Simulation summary

- InGaZnO4 (R3m) containing 1.4×10²¹ cm⁻³ of Ti_In defects (11.1% of In sites), crystal with Ga and Zn in separate layers, periodic array of neutral dopants, at the undoped r2SCAN lattice, no spin-orbit coupling: HSE06 on r2SCAN geometries (remark: not checked against measurements) calculated centre of gravity of the majority-spin impurity band in the band gap above the top of the valence band 2.93 eV, calculated lowest energy of the dopant-induced majority-spin band in the gap, referenced to the top of the valence band 2.86 eV, calculated energy above Ev of the top of the majority-spin impurity band in the band gap 2.95 eV, occupancy of the majority-spin in-gap impurity band 100 %, weight of the majority-spin in-gap impurity states on the Ti site 87 %, contribution from the neighbours of Ti to the impurity band in the band gap (majority spin) 5 %
- hexagonal GaN (P63mc) in which Ge substitutes for 1.39% of the N (dopant concentration 6.1×10²⁰ cm⁻³), periodic array of neutral dopants, at the undoped r2SCAN lattice, no spin-orbit coupling: LAK on r2SCAN geometries (remark: not checked against measurements) calculated centre of gravity of the majority-spin impurity band in the band gap above the top of the valence band 0.75 eV, calculated lowest energy of the dopant-induced majority-spin band in the gap, referenced to the top of the valence band 0.65 eV, calculated energy above Ev of the top of the majority-spin impurity band in the band gap 0.81 eV, occupancy of the majority-spin in-gap impurity band 100 %, weight of the majority-spin in-gap impurity states on the Ge site 29 %, contribution from the neighbours of Ge to the impurity band in the band gap (majority spin) 23 %
- substitutional Si_(1−x)N_x (Fd-3m, x = 3.12%, [N] = 1.5×10²¹ cm⁻³), periodic array of neutral dopants, at the undoped r2SCAN lattice, site symmetry 3m, no spin-orbit coupling: TASK on r2SCAN geometries (remark: not checked against measurements; another form is close in energy, and other methods may prefer it) calculated centre of gravity of the majority-spin impurity band in the band gap above the top of the valence band 0.10 eV, calculated lowest energy of the dopant-induced majority-spin band in the gap, referenced to the top of the valence band -0.08 eV, calculated energy above Ev of the top of the majority-spin impurity band in the band gap 0.23 eV, occupancy of the majority-spin in-gap impurity band 100 %, weight of the majority-spin in-gap impurity states on the N site 12 %, contribution from the neighbours of N to the impurity band in the band gap (majority spin) 38 %
- 4H-SiC (P63mc) with N on 2.08% of the Si sites (1.0×10²¹ cm⁻³), periodic array of neutral dopants, site beside 4 C (hexagonal), at the undoped r2SCAN lattice, site symmetry 3m, no spin-orbit coupling: TASK on r2SCAN geometries (remark: not checked against measurements; another form is close in energy, and other methods may prefer it) calculated centre of gravity of the majority-spin impurity band in the band gap above the top of the valence band 1.10 eV, calculated lowest energy of the dopant-induced majority-spin band in the gap, referenced to the top of the valence band 1.09 eV, calculated energy above Ev of the top of the majority-spin impurity band in the band gap 1.11 eV, occupancy of the majority-spin in-gap impurity band 100 %, weight of the majority-spin in-gap impurity states on the N site 34 %, contribution from the neighbours of N to the impurity band in the band gap (majority spin) 33 %